Formula  System  Method  Remark  Result
amorphous Si3N4 with 4.3 NH2 and 4.3 NH per nm²  reaction N-H* + Hf(NMe2)4 → N-Hf(NMe2)3* + HNMe2 (Hf(NMe2)4 = tetrakis(dimethylamido)hafnium) at a full inhibitor layer of pivalic acid (bound by tBuCOOH + NH2* → C5H9O2* + NH3; 3.4 per nm²), less one molecule per cell,, 1.16 nm² cell  optB88-vdW//r²SCAN+rVV10  not checked against measurements; its edge-sharing tetrahedra may be unusually reactive; one patch of a glass that a learned potential made; the slab has a lower form  transition-state energy (relative to the separated reactants) 1.54 eV; activation barrier (from the adsorbed state) 2.62 eV; shift of the transition-state energy by the inhibitor (inhibited less uninhibited surface, each at its best site) 2.48 eV; reaction energy (from the separated reactants to the adsorbed products) 1.15 eV; reaction energy (from the separated reactants to the separated products) 0.88 eV
pristine Ru(0001)  reaction [C4H9S]* + Ti(NMe2)4 → NMe2* + [C4H9S]Ti(NMe2)3 (Ti(NMe2)4 = tetrakis(dimethylamido)titanium) at a full inhibitor layer of butanethiol (bound by BuSH → C4H9S* + ½ H2; 5.7 per nm²), less one molecule per cell,, in-plane cell area 1.57 nm²  rev-vdW-DF2//r²SCAN+rVV10  not checked against measurements; from a constrained structure, not a true saddle  transition-state energy (relative to the separated reactants) 3.89 eV; activation barrier (from the adsorbed state) 4.45 eV
amorphous-phase Ga2O3  O atom (bonded to 3 Ga; to 4 Ga without the defect; 2.45 Å from the defect) at an O vacancy holding one H (charge -1; as H on metal; the missing O was bonded to 4 Ga; nearest metals Ga at 1.2 Å, Ga at 1.5 Å, Ga at 3.2 Å, Ga at 3.4 Å and Ga at 3.4 Å)  DFT-r2SCAN  such values missed their lab check; a learned potential made the glass; metals trap two of the electrons, and in HSE06 such forms are almost never as stable as charge +1  quadrupole coupling C_Q of ¹⁷O 5.33 MHz; field-gradient asymmetry η 0.38
AlN(0001) with 75% F coverage relative to the top-layer Al sites  Hf atom (bonded to 4 Cl, and to 2 F of the surface) of intact adsorbed HfCl4, coverage = 1.00/nm2  HSE06 ΔSCF on r²SCAN+rVV10 geometries  its lab check passed, but had no case like this; the slab has an unscreened polarization field; the slab's own field lowers the top's lines by roughly 0.55 eV against the substrate's; its calibration, in a metal, may not carry over; a bond of the surface opens; less sure for a transition metal in a compound  core-level Hf 4f7/2 binding energy (from the vacuum level of the adsorbate-free surface, calibrated to one measured line) 24.02 eV